First-principles data

| Compound | Symmetry | Method | Result |
|---|---|---|---|
| RbAu3Se2 | P-3m1 | r2SCAN+rVV10 | mean Bader basin volume (Rb) 28.4 Å³; mean Bader basin volume (Au) 28.0 Å³; mean Bader basin volume (Se) 27.2 Å³ |
| Ta3Ru4Ga | P4/mmm, #123 | DFT (r2SCAN) | mean Bader basin volume (Ta) 13.1 Å³; mean Bader basin volume (Ru) 17.4 Å³; mean Bader basin volume (Ga) 11.8 Å³ |
| Fe15Rh | Pm-3m | DFT (r2SCAN) | mean Bader basin volume (Fe) 11.6 Å³; mean Bader basin volume (Rh) 16.3 Å³ |
| LiSrWF8 | I-4, #82 | r2SCAN+U | mean Bader basin volume (Li) 3.2 Å³; mean Bader basin volume (Sr) 16.7 Å³; mean Bader basin volume (W) 8.9 Å³; mean Bader basin volume (F) 14.3 Å³ |
| orthorhombic lithium hexafluorovanadate(III) | - | r2SCAN+U | mean Bader basin volume (Li) 2.9 Å³; mean Bader basin volume (V) 7.7 Å³; mean Bader basin volume (F) 14.0 Å³ |
| Cs2Pd2NpTe4 | C2/m, #12 | r2SCAN+rVV10 | mean Bader basin volume (Cs) 38.4 Å³; mean Bader basin volume (Pd) 21.7 Å³; mean Bader basin volume (Np) 22.3 Å³; mean Bader basin volume (Te) 39.6 Å³ |
| AuVTe4 | P21/c, #14 | r2SCAN+rVV10 | mean Bader basin volume (Au) 22.8 Å³; mean Bader basin volume (V) 12.5 Å³; mean Bader basin volume (Te) 30.2 Å³ |
| ScTi4Rh5 | P4/mmm, #123 | DFT (r2SCAN) | mean Bader basin volume (Sc) 10.6 Å³; mean Bader basin volume (Ti) 9.5 Å³; mean Bader basin volume (Rh) 20.6 Å³ |
| NbVWRu | F-43m | DFT (r2SCAN) | mean Bader basin volume (Nb) 13.1 Å³; mean Bader basin volume (V) 10.1 Å³; mean Bader basin volume (W) 18.7 Å³; mean Bader basin volume (Ru) 18.4 Å³ |
| W4Mo3Cr | P4/mmm, #123 | DFT (r2SCAN) | mean Bader basin volume (W) 16.6 Å³; mean Bader basin volume (Mo) 14.8 Å³; mean Bader basin volume (Cr) 11.2 Å³ |
| La6C2NF3 | C2/m, #12 | DFT (r2SCAN) | mean Bader basin volume (La) 22.8 Å³; mean Bader basin volume (C) 18.3 Å³; mean Bader basin volume (N) 15.6 Å³; mean Bader basin volume (F) 13.6 Å³ |
| CuNi2Se4 | Fd-3m, #227 | DFT (r2SCAN) | mean Bader basin volume (Cu) 14.8 Å³; mean Bader basin volume (Ni) 10.5 Å³; mean Bader basin volume (Se) 23.0 Å³ |
| Zr2CuAg | Pmma, #51 | DFT (r2SCAN) | mean Bader basin volume (Zr) 17.9 Å³; mean Bader basin volume (Cu) 17.6 Å³; mean Bader basin volume (Ag) 20.4 Å³ |
| Ti2Cr4C3As3 | C2/c | DFT (r2SCAN) | mean Bader basin volume (Ti) 8.6 Å³; mean Bader basin volume (Cr) 9.1 Å³; mean Bader basin volume (C) 11.8 Å³; mean Bader basin volume (As) 19.2 Å³ |
| Mg2In3Bi4 | C2/m, #12 | r2SCAN+rVV10 | mean Bader basin volume (Mg) 8.8 Å³; mean Bader basin volume (In) 27.7 Å³; mean Bader basin volume (Bi) 39.5 Å³ |
| CmPt2Sn | P63/mmc, #194 | DFT (r2SCAN) | mean Bader basin volume (Cm) 19.0 Å³; mean Bader basin volume (Pt) 22.6 Å³; mean Bader basin volume (Sn) 19.2 Å³ |